Simulation summary

r²SCAN+rVV10 predicts that initially bare amorphous InGaZnO4, after replacing 3.4 O per nm² by 2 Cl each (1.16 nm² cell) (remark: a rebuilt layer, which a real surface needn't reach; from a provisional projection; one patch of a glass that a learned potential made) has an avg. ICOHP (Ga–O back bonds, intact), before modification, surface Ga binding 1 added Cl of -5.53 eV and a final-state average ICOHP of the unbroken back bonds to O of surface Ga atoms having 1 added Cl neighbours of -6.15 eV. r²SCAN+rVV10 gives restructured a-SiO2 with OH groups after adsorption of 5.5 HCl molecules per nm² (1.45 nm² cell) (remark: a rebuilt layer, which a real surface needn't reach; from a provisional projection; one patch of a glass that a learned potential made) an avg. ICOHP (Si–O back bonds, intact), before modification, surface Si binding 1 added Cl of -8.77 eV and a final-state average ICOHP of the unbroken back bonds to O of surface Si atoms having 1 added Cl neighbours of -8.81 eV. r²SCAN+rVV10 predicts that rearranged clean β-Ga2O3(010) following O → 2 F substitution at 10.2 sites/nm² (1.37 nm² cell) (remark: a rebuilt layer, which a real surface needn't reach; from a provisional projection) has an avg. ICOHP (Ga–O back bonds, intact), before modification, surface Ga binding 4 added F of -4.60 eV and a final-state average ICOHP of the unbroken back bonds to O of surface Ga atoms having 4 added F neighbours of -4.90 eV. r²SCAN+rVV10 predicts that initially adsorbate-free anatase TiO2(101) with 7.8 × 10¹⁴ O atoms/cm² replaced, 2 Cl for each O (1.16 nm² cell) (remark: a rebuilt layer, which a real surface needn't reach; from a provisional projection) has an avg. ICOHP (Ti–O back bonds, intact), before modification, surface Ti binding 1 added Cl of -4.11 eV and a final-state average ICOHP of the unbroken back bonds to O of surface Ti atoms having 1 added Cl neighbours of -4.47 eV. r²SCAN+rVV10 predicts that an initially clean α-Al2O3(0001) slab in which 0.7 oxygen atoms per nm² have each been exchanged for 2 Br (1.37 nm² cell) (remark: from a provisional projection) has an avg. ICOHP (Al–O back bonds, intact), before modification, surface Al binding 1 added Br of -6.94 eV and a final-state average ICOHP of the unbroken back bonds to O of surface Al atoms having 1 added Br neighbours of -5.83 eV.